Simulation summary

- Al$_{3}$PSb$_{2}$ [I-4m2], +1% biaxial strain in the (110) plane: PET-OMAD-S+D3(BJ) (machine-learned potential) average lattice thermal conductivity at room temperature 21.16 W/(m K), κ$_{lat}$ ⊥ c at room temperature 23.54 W/(m K), κ$_{l}$,avg (300 K, no isotope scattering) 21.42 W/(m K)
- LiSb3O4Cl2 [Amm2]: hybrid DFT (HSE06) calculated smallest direct gap 3.489 eV